crystal & symmetry & case & method & remark & result \\
\hline
the gas-phase dissociative electron attachment e⁻ + SbMe2(OSiMe3) → SbMe2 + OSiMe3⁻ & - & - & CCSD(T)//ωB97X-D3(BJ) & not checked against measurements & reaction threshold energy from thermochemistry at 0 K 0.79 eV \\
reaction Ru(dmbd)(CO)3(g) + 5/4 CH3OH(g) → Ru(s) + 5/4 dmbd(g) + 3/2 CO2(g) + 5/4 HCHO(g) & - & dmbd: 2,3-dimethylbutadiene & optB88-vdW//rev-vdW-DF2 & this method missed its lab check, putting depositions too far uphill & reaction energy (electronic) 0.51 eV; Gibbs free energy of reaction at 200 °C and 1 bar partial pressure of each gas -0.65 eV; Gibbs free energy of reaction at 300 °C and 1 bar partial pressure of each gas -0.87 eV; Gibbs free energy of reaction at 400 °C and 1 bar partial pressure of each gas -1.08 eV \\
single Ir adatom at a densely packed step edge of V(110) & - & - & transition-state theory on PBEsol & the same calculation in r2SCAN+rVV10 missed its lab check on barriers & Γ$_{hop}$ per path for step descent at 25 °C 1.1e-17 s⁻¹; Γ$_{hop}$ per path for step descent at 100 °C 7.7e-12 s⁻¹; Γ$_{hop}$ per path for step descent at 250 °C 3.6e-05 s⁻¹; Γ$_{hop}$ per path for step descent at 400 °C 0.18 s⁻¹ \\
Ga at the Σ5 (001) twist GB in bcc Mo & - & solute swapped for a Mo atom 0.4 Å from the plane of the boundary, one per 0.99 nm² of boundary area & r²SCAN & this method missed its lab check & E$_{seg}$ relative to a substitutional site in bulk Mo (negative if bound) -0.61 eV \\
PH adsorbed on Al-terminated Ni2Al3(10-11) & - & - & rev-vdW-DF2 & - & net QTAIM charge on the adsorbate -1.44 e; work function change upon adsorption at one adsorbate per 1.21 nm² 0.03 eV; top harmonic vibrational frequency of the adsorbed species 2125 cm^-1 \\
rutile GeO2 & P42/mnm & As on Ge's site next to As on Ge's site, charge 0, atom: As with 6 O at 1.94 to 2.14 Å, part of the defect & r²SCAN ΔSCF & such values missed their lab check & ΔE$_B$(As 3d) relative to As_Ge (q = +1) -2.52 eV; initial-state As 3d binding-energy shift with respect to the As_Ge defect with charge +1 -2.77 eV; final-state screening term in ΔE$_B$(As 3d) relative to As_Ge(q = +1) 0.25 eV \\
Ni$_2$Si & Pnma, orthorhombic & Cl$_{\mathrm{i}}$ migration, parallel to [010], where diffusion is fastest & PBEsol + harmonic transition-state theory on rescaled r²SCAN geometries and vibrations & not checked against measurements; the small cell strains the interstitial, raising its energy; the small cell strains the saddle, raising its energy; an unconverged hop may be higher; most of the impurity would be trapped at vacancies, so a measured diffusivity would be lower & common logarithm of the diffusion constant in m² s⁻¹ at 100 °C -14.6; common logarithm of the diffusion constant in m² s⁻¹ at 400 °C -11.0; common logarithm of the diffusion constant in m² s⁻¹ at 800 °C -9.3; effective activation energy of diffusivity, −k$_B$ d(ln D)/d(1/T), at 400 °C 0.60 eV; base-10 logarithm of the Arrhenius prefactor for diffusion in m²/s at 400 °C -6.4 \\
single Ni impurity in phosphosilicate glass at 1 P : 8 Si & - & q = -1, E$_F$ = E$_g$/2 above the VBM, average of the lowest-energy sites of all cells & r²SCAN & not checked against measurements; the glass is a bond-switching model & solution energy relative to bulk Ni 3.29 eV; solution energy relative to a free nickel atom -1.30 eV \\